Calculated properties

- Ba6Ir5O16 [Cmce]: r²SCAN ⟨q_Bader⟩(Ba) 1.62 e, ⟨q_Bader⟩(Ir) 1.61 e, ⟨q_Bader⟩(O) -1.11 e
- monoclinic RbLiBeI4 (rubidium lithium beryllium iodide) [P21/m]: r2SCAN+rVV10 ⟨q_Bader⟩(Rb) 0.85 e, ⟨q_Bader⟩(Li) 0.90 e, ⟨q_Bader⟩(Be) 1.62 e, ⟨q_Bader⟩(I) -0.84 e
- monoclinic Hg3ZrSe2Br6 [P21/c]: r2SCAN+rVV10 ⟨q_Bader⟩(Hg) 0.54 e, ⟨q_Bader⟩(Zr) 2.27 e, ⟨q_Bader⟩(Se) -0.15 e, ⟨q_Bader⟩(Br) -0.60 e
- tetragonal YNi2Ge3 (yttrium nickel germanide) [I4/mmm]: r²SCAN ⟨q_Bader⟩(Y) 1.73 e, ⟨q_Bader⟩(Ni) -0.49 e, ⟨q_Bader⟩(Ge) -0.25 e
- Y2RhIr3Si4 [P-4m2]: r²SCAN ⟨q_Bader⟩(Y) 1.82 e, ⟨q_Bader⟩(Rh) -0.93 e, ⟨q_Bader⟩(Ir) -2.26 e, ⟨q_Bader⟩(Si) 1.02 e
- monoclinic C14H12N2O5S [P21]: r2SCAN+rVV10 ⟨q_Bader⟩(C) 0.10 e, ⟨q_Bader⟩(H) 0.12 e, ⟨q_Bader⟩(O) -0.99 e, ⟨q_Bader⟩(N) -0.51 e, ⟨q_Bader⟩(S) 3.12 e
- monoclinic Pa2SeCl8 [C2/m]: r2SCAN+rVV10 ⟨q_Bader⟩(Pa) 2.57 e, ⟨q_Bader⟩(Se) -0.83 e, ⟨q_Bader⟩(Cl) -0.54 e
- tetragonal Sc5InGa2 intermetallic [I4/mcm]: r²SCAN ⟨q_Bader⟩(Sc) 1.36 e, ⟨q_Bader⟩(In) -2.61 e, ⟨q_Bader⟩(Ga) -2.09 e
- hexagonal RhPtZn4Si2 (rhodium platinum zinc silicide) [P-6m2]: r²SCAN ⟨q_Bader⟩(Rh) -1.33 e, ⟨q_Bader⟩(Pt) -1.98 e, ⟨q_Bader⟩(Zn) 0.45 e, ⟨q_Bader⟩(Si) 0.76 e
- monoclinic Sr4IrIn intermetallic [C2/c]: r²SCAN ⟨q_Bader⟩(Sr) 1.14 e, ⟨q_Bader⟩(Ir) -2.05 e, ⟨q_Bader⟩(In) -2.52 e
- monoclinic Ca6Rh2N (calcium rhodium nitride) [P21/c]: r²SCAN ⟨q_Bader⟩(Ca) 1.24 e, ⟨q_Bader⟩(Rh) -2.71 e, ⟨q_Bader⟩(N) -2.01 e
- rhombohedral MgIn12Ga7 intermetallic [R-3]: r²SCAN ⟨q_Bader⟩(Mg) 1.54 e, ⟨q_Bader⟩(In) 0.04 e, ⟨q_Bader⟩(Ga) -0.29 e
- ilmenite-type manganese metagermanate [R-3]: r2SCAN+U ⟨q_Bader⟩(Mn) 1.54 e, ⟨q_Bader⟩(Ge) 2.51 e, ⟨q_Bader⟩(O) -1.35 e
- triclinic Bi2AuF12 (bismuth gold fluoride) [P-1]: r2SCAN+rVV10 ⟨q_Bader⟩(Bi) 2.97 e, ⟨q_Bader⟩(Au) 1.35 e, ⟨q_Bader⟩(F) -0.61 e
- cubic BaRhSn intermetallic [P213]: r²SCAN ⟨q_Bader⟩(Ba) 1.26 e, ⟨q_Bader⟩(Rh) -1.14 e, ⟨q_Bader⟩(Sn) -0.12 e
- FeNi6Ag [P4/mmm]: r²SCAN ⟨q_Bader⟩(Fe) 0.52 e, ⟨q_Bader⟩(Ni) -0.06 e, ⟨q_Bader⟩(Ag) -0.18 e
- monoclinic KCuTiSeS2 [P21/m]: r²SCAN ⟨q_Bader⟩(K) 0.83 e, ⟨q_Bader⟩(Cu) 0.38 e, ⟨q_Bader⟩(Ti) 1.83 e, ⟨q_Bader⟩(Se) -0.84 e, ⟨q_Bader⟩(S) -1.10 e
- orthorhombic CaAl4Te7 (calcium aluminum telluride) [Pmn21]: r2SCAN+rVV10 ⟨q_Bader⟩(Ca) 1.52 e, ⟨q_Bader⟩(Al) 1.98 e, ⟨q_Bader⟩(Te) -1.35 e
- monoclinic V5Pt intermetallic [C2/m]: r²SCAN ⟨q_Bader⟩(V) 0.36 e, ⟨q_Bader⟩(Pt) -1.82 e
- hexagonal Ce3AlVS7 (cerium aluminum vanadium sulfide) [P63]: r²SCAN ⟨q_Bader⟩(Ce) 1.91 e, ⟨q_Bader⟩(Al) 2.35 e, ⟨q_Bader⟩(V) 1.29 e, ⟨q_Bader⟩(S) -1.34 e
- orthorhombic V6W5Mn intermetallic [Immm]: r²SCAN ⟨q_Bader⟩(V) 0.72 e, ⟨q_Bader⟩(W) -0.81 e, ⟨q_Bader⟩(Mn) -0.32 e
- monoclinic Cs3Ca2PaSe6 (cesium calcium protactinium selenide) [C2/m]: r2SCAN+rVV10 ⟨q_Bader⟩(Cs) 0.77 e, ⟨q_Bader⟩(Ca) 1.51 e, ⟨q_Bader⟩(Pa) 2.21 e, ⟨q_Bader⟩(Se) -1.26 e
- polar Dion–Jacobson phase CsNdNb2O7: r²SCAN ⟨q_Bader⟩(Cs) 0.90 e, ⟨q_Bader⟩(Nd) 2.23 e, ⟨q_Bader⟩(Nb) 2.82 e, ⟨q_Bader⟩(O) -1.25 e
- rhombohedral Pu7AsBr12 [R-3]: r2SCAN+U ⟨q_Bader⟩(Pu) 1.53 e, ⟨q_Bader⟩(As) -1.79 e, ⟨q_Bader⟩(Br) -0.74 e